{"compound": "La₄MgSi₄", "space_group": "Pnma", "method": "r2SCAN", "mean energy of a set of vacancies [eV]": 1.59}
{"compound": "Pb₂CdS₃", "space_group": "P3̄m1", "method": "r2SCAN+rVV10", "density [g/cm³]": 7.18, "energy above competing phases [meV/atom]": 30, "cohesive energy [eV/atom]": 3.47}
{"compound": "Zr₂SiAs₃", "space_group": "P4̄m2", "method": "r2SCAN+rVV10", "net moment [μB/atom]": 0.00}
{"compound": "HfZrO2S2", "space_group": "P21", "method": "HSE06", "computed band gap [eV]": 3.63}
{"compound": "GeNCl", "space_group": "R3m", "method": "r2SCAN+rVV10", "energy of formation [eV/atom]": -0.40}
{"compound": "YAu₂(110) surface", "space_group": "I4/mmm", "system": "slab: large", "method": "r2SCAN", "adsorption energy of H by r2SCAN [eV]": -0.13, "adsorption energy of S by r2SCAN [eV]": -1.57, "adsorption energy of H less that of S by r2SCAN [eV]": 1.45}
{"compound": "NaCaLaWO₆", "space_group": "P2₁", "method": "r2SCAN", "density [g/cm³]": 5.95, "cohesive energy [eV/atom]": 6.18}
{"compound": "Tl4TiS4", "space_group": "P21/m", "method": "HSE06", "computed band gap [eV]": 2.12}
{"compound": "Ca3LaH9", "space_group": "Cm", "method": "DD-r2SCANH with spin-orbit coupling", "excess of the least direct gap over the band gap by DD-r2SCANH [eV]": 0.58}
{"compound": "huanzalaite (magnesium tungsten oxide)", "system": "neutral tungsten vacancy (V_W)", "method": "r2SCAN", "change of the net moment by a vacancy [μB]": 0.00}
{"compound": "Zn₂Sn₃Ta₂O₁₃(103) surface", "space_group": "P1̄", "method": "r2SCAN", "surface energy [J/m2]": 1.23}
{"compound": "Fe₃Ir", "space_group": "Fm3̄m", "method": "r2SCAN", "net moment [μB/atom]": 2.40}
{"compound": "ZnTiN2", "space_group": "Pna21", "method": "the study of doping limits (r2SCAN+rVV10, against HSE06's band edges)", "p-type doping limit above the valence-band top [eV]": 1.46, "n-type doping limit below the conduction-band bottom [eV]": 0.99, "lower doping limit [eV]": 0.99}
{"compound": "TmTiGe", "space_group": "P4/nmm", "method": "r2SCAN", "remark": "4f moments left out", "net moment [μB/atom]": 0.17}
{"compound": "orthorhombic Pr₂NiO₄", "space_group": "Cmce", "method": "r2SCAN+U", "energy of formation [eV/atom]": -2.94}
{"compound": "BaAc₂Al₂TiO₉", "space_group": "P3m1", "method": "HSE06", "computed least direct gap [eV]": 4.57, "computed band gap with spin-orbit coupling [eV]": 4.43}
{"compound": "TlSc8Se3S9", "space_group": "Pm", "method": "r2SCAN", "net moment [μB/atom]": 0.00}
{"compound": "SrCu₉Al₄", "space_group": "R3c", "method": "r2SCAN", "energy of formation [eV/atom]": -0.22}
{"compound": "AlV₂O₄", "space_group": "Fd3̄m", "method": "r2SCAN", "remark": "the magnetic order is undecided", "net moment [μB/atom]": 0.00}
{"compound": "BeGa₂Se₄", "space_group": "I4̄2m", "method": "DD-r2SCANH with spin-orbit coupling", "excess of the least direct gap over the band gap by DD-r2SCANH [eV]": 0.00}
{"compound": "Li₂HgSiO₄", "space_group": "I4̄2m", "method": "HSE06", "computed least direct gap [eV]": 3.77}
{"compound": "Mg6SnO8", "space_group": "Fm-3m", "method": "HSE06", "energy of formation [eV/atom]": -2.52}
{"compound": "HgCdP4", "space_group": "Pc", "method": "r2SCAN+rVV10", "bulk modulus [GPa]": 64}
{"compound": "LiMgRuIrSi₂", "space_group": "P222₁", "method": "r2SCAN", "shear modulus [GPa]": 53, "Young's modulus [GPa]": 134}